Computed values

Task: estimate the SCAN result for BaHfTa2O8 (P-3m1).
Answer: atomic volume 17.8 Å³/atom